Computed values

Q: What does DFT-PBEsol give for the (10-17) face of Y2Ni3Ir (R-3m, rhombohedral) (no spin)?
A: The surface energy is 1.89 J/m².

Q: What does DFT-r2SCAN give for the (201) face of Fe6RhSi (P4/mmm, tetragonal)?
A: The surface energy is 2.35 J/m².

Q: What does DFT-r2SCAN give for the (021) surface of Dy2Co5B4 (Fmmm)?
A: The surface energy is 2.40 J/m².

Q: What does DFT-r2SCAN give for the (310) face of Li2BaGeTe4 (I-42m, tetragonal)?
A: The surface energy is 0.38 J/m².

Task: estimate the DFT-r2SCAN result for the (001) surface of Ti3CuO (Cmcm).
Answer: surface energy 2.20 J/m²

Task: estimate the DFT-r2SCAN result for the (101) surface of Li2CN2 (I4/mmm).
Answer: surface energy 0.37 J/m²

Task: estimate the DFT-PBEsol result for the (0001) face of TiNb4Mo3 (R-3m, rhombohedral).
Answer: surface energy 2.69 J/m²

Task: estimate the DFT-r2SCAN result for the (11-21) surface of BaPd3Au2 (P6/mmm).
Answer: surface energy 1.11 J/m²

Q: What does DFT-r2SCAN give for the (100) face of AgSbS (Pnma, orthorhombic)?
A: The surface energy is 0.28 J/m².

Q: What does r2SCAN+rVV10 give for the (010) face of GeH3Cl (Cmc21, orthorhombic)?
A: The surface energy is 0.12 J/m².

Q: What does r2SCAN+D4 give for the (100) face of ordered Bi2Te2.5S0.5 (Cm, monoclinic)?
A: The surface energy is 0.12 J/m².

Task: estimate the r2SCAN+rVV10 result for the (211) face of Ga2BiP (I-42d, tetragonal).
Answer: surface energy 0.75 J/m²